Calculated properties

Within r²SCAN, a (110) slab of ErAg2In (Fm-3m) (film 7.3 angstroms in thickness) is found to have a workfunction of 3.7 eV.
Within r²SCAN, Cu substituting for Co in Mn2FeCoN4 (I-4) (1 in 4) is found to have an electronic DOS in a window of about ±0.4 eV centered on the Fermi energy of 0.662 states/eV per atom.
Within r²SCAN, a (010) slab of α-hafnium diantimonide (film 18.7 angstroms in thickness) is found to have a workfunction of 4.9 eV.
A neutral Ru monovacancy (V_{Ru}) in a sheet of RuS (ruthenium monosulfide) (36-atom cell, Ru-rich growth conditions) was studied in GGA-PBEsol, where its formation energy E_f equals 0.9 eV.
Zr3CN (Imm2) was studied in LDA (remark: doubtful: it includes the strain energy of another functional's geometry), where its E_mix (ref. Zr3N2 and Zr3C2, both Immm) equals -20.59 meV per atom.
Within GGA-PBEsol, a (110) slab of MgZrNi2 (thickness: approx. 9 Å) is found to have a calculated band gap E_g of 0.0 eV.
Ta substituting for In (site 2 of 2) in γ-InSe (R3m) (1 in 14) was studied in HSE06+D3(BJ), where its total spin moment per cell equals 2 Bohr magnetons and its maximum spin magnetic moment on a single atom equals 1.119 Bohr magnetons.
Within HSE06+D3, a sheet of P2S3 (Pmn21) (2 layers) is found to have a ⟨d_NN⟩ of 2.112 Å, a thickness between the outermost atoms of 7.742 Å and a mean interlayer spacing ⟨d⟩ of 5.343 Å.
Within LAK, a neutral Ag vacancy in LiAgGa2S4 (I-4) (32-atom cell, from the pure elements) (remark: doubtful: it includes the strain energy of another functional's geometry) is found to have a formation energy E_f of 1.7 eV.
Within GGA-PBEsol, Cl at the S position (Cl_{S}) (site 10 of 10) in Ta3S5 (P1) (Cl doping level: 10%) (remark: doubtful) is found to have a total spin moment per cell of 0.000 Bohr magnetons and a maximum spin magnetic moment on a single atom of 0.000 Bohr magnetons.
Neutral interstitial H (H_{i}) in La2Ir3RhGe4 (P-4m2) (relative to the pure elements, supercell of 30 atoms) was studied in r2SCAN+SOC (remark: doubtful: it includes the strain energy of another functional's geometry), where its formation energy E_f equals 0.4 eV.
Ba2Ir2AlIn7 (P2/m) was studied in HISS, where its cell volume per atom equals 25 Å^3/atom.
Within r2SCAN+D3(BJ)-ATM, P substituting for O in cubic Y2O3 (Ia-3) (1 in 24) is found to have a total spin moment per cell of 1 Bohr magnetons and a maximum spin magnetic moment on a single atom of 0.374 Bohr magnetons.
Within HSE06, a neutral S vacancy in V4C2PS (P-6m2) (32-atom cell) is found to have an electronic DOS in a window of about ±0.4 eV centered on the Fermi energy of 0.398 states/eV per atom.
A (110) slab of BaScAuTe3 (Cmcm) (film 8.3 angstroms in thickness) was studied in HSE06, where its calculated band gap E_g equals 1.6 eV.
A freestanding sheet of TaOI2 was studied in HLE16, where its calculated maximum bandgap in the neighbourhood of the Fermi energy equals 0.908 eV and its calculated HOMO-LUMO gap equals 0.908 eV.
Within r²SCAN, a neutral Te vacancy (site 5 of 6) in Mg3Cd2HgTe6 (Cm) (36-atom cell) is found to have a calculated maximum bandgap in the neighbourhood of the Fermi energy of 1.711 eV and a calculated HOMO-LUMO gap of 1.711 eV.
S substituting for O (next to 2 Al and 1 Ru) in RuAlO4 (P21/c) (1 in 24) was studied in r²SCAN (remark: doubtful: the cells may be in different spin or electronic states, so their differences needn't come from the stated change), where its electronic DOS in a window of about ±0.4 eV centered on the Fermi energy equals 0.219 states/eV per atom, its spin polarisation of the electronic states near the Fermi level equals -16.14 %, its total spin moment per cell equals 6.019 Bohr magnetons and its maximum spin magnetic moment on a single atom equals 1.617 Bohr magnetons.
Within GGA-PBEsol, V2W (P63/mmc) is found to have a B_0 of 249 GPa.
Sn at the As position (Sn_{As}) (site 2 of 2) in Ga6P3As2Sb (Cm) (substituted fraction x = 1/6) was studied in r²SCAN (remark: doubtful), where its energy of substitution equals 1.8 eV.
Se at the O position (Se_{O}) (site 2 of 3) in GeO2 (germanium dioxide) (Ama2) (substituted fraction x = 1/24) was studied in HSE06, where its unit cell dimension a equals 8.883 Å, its lattice parameter b equals 9.068 Å, its c equals 5.127 Å, its ⟨d⟩ from the doped site to its 2 NNs equals 2.307 Å and its atomic volume change ΔΩ/Ω_0 equals 2.550 %.
Within GGA-PBEsol, PtPdCuSn (I-4m2) is found to have an electronic DOS in a window of about ±0.4 eV centered on the Fermi energy of 0.373 states/eV per atom.
A (10-11) slab of Li2CeN2 (P-3m1) (film 10.7 angstroms in thickness) was studied in LAK (remark: doubtful: it includes the strain energy of another functional's geometry), where its surface energy γ equals 0.7 J/m2.
A neutral Si vacancy in Ba3Ga2Si2 (Immm) (35-atom cell) was studied in HSE06, where its electronic DOS in a window of about ±0.4 eV centered on the Fermi energy equals 0.384 states/eV per atom.